r2SCAN+rVV10 run on AgMgGaSe3 (space group #8) finished: principal EFG component Vzz at the Ga site = -5.02 ×10²¹ V/m², asymmetry parameter of the electric field gradient at Ga = 0.27, magnitude of e²qQ/h at the Ga site = 20.8 MHz, position of the highest-frequency peak in the gallium NQR spectrum = 10.5 MHz
r2SCAN meta-GGA run on C14 SrMg2 (space group P63/mmc) finished: principal EFG component Vzz at the Sr site = 1.36 ×10²¹ V/m², asymmetry parameter of the electric field gradient at Sr = 0.00, magnitude of e²qQ/h at the Sr site = 10.1 MHz, position of the highest-frequency peak in the strontium NQR spectrum = 1.68 MHz
r2SCAN+rVV10 run on BaAsS2 (space group #5) finished: principal EFG component Vzz at the Ba site = -8.66 ×10²¹ V/m², asymmetry parameter of the electric field gradient at Ba = 0.78, magnitude of e²qQ/h at the Ba site = 49.4 MHz, position of the highest-frequency peak in the barium NQR spectrum = 27.1 MHz, principal EFG component Vzz at the As site = -19.7 ×10²¹ V/m², asymmetry parameter of the electric field gradient at As = 0.46
r2SCAN meta-GGA run on Zr5TaRu6 (space group #71) finished: principal EFG component Vzz at the Ta site = 2.03 ×10²¹ V/m², asymmetry parameter of the electric field gradient at Ta = 0.03, magnitude of e²qQ/h at the Ta site = 155 MHz, position of the highest-frequency peak in the tantalum NQR spectrum = 33.3 MHz